Calculated properties

formula	symmetry	method	surface energy γ (RPA) [J/m2]
AlSb (aluminium antimonide)	-	RPA on RPBE's orbitals, for r2SCAN+rVV10's lowest face	0.75
HfNbB4	Immm, No. 71	RPA on RPBE's orbitals, for r2SCAN+rVV10's lowest face	2.66
Ba2ZrSe2S2	I4/mmm, No. 139	RPA on RPBE's orbitals, for r2SCAN+rVV10's lowest face	0.41
Hf2B3	R-3m, No. 166	RPA on RPBE's orbitals, for r2SCAN+rVV10's lowest face	2.24
Re2Al	I4/mmm, No. 139	RPA on RPBE's orbitals, for r2SCAN's lowest face	3.09
B3 magnesium selenide	-	RPA on RPBE's orbitals, for r2SCAN's lowest face	0.59
ordered BaHf0.5Ti0.5O3	P4mm, No. 99	RPA on RPBE's orbitals, for r2SCAN+rVV10's lowest face	1.28
alpha-W2C	P-3m1	RPA on RPBE's orbitals, for r2SCAN's lowest face	2.21
ZrNb2Al4	I4/mmm	RPA on RPBE's orbitals, for r2SCAN's lowest face	2.07
MgScAlO4	P2_1/m, No. 11	RPA on RPBE's orbitals, for r2SCAN+rVV10's lowest face	0.60
B2 ruthenium monoaluminide	-	RPA on RPBE's orbitals, for r2SCAN's lowest face	2.58
ordered Mg0.5Cd0.5O	R-3m, No. 166	RPA on RPBE's orbitals, for r2SCAN+rVV10's lowest face	0.86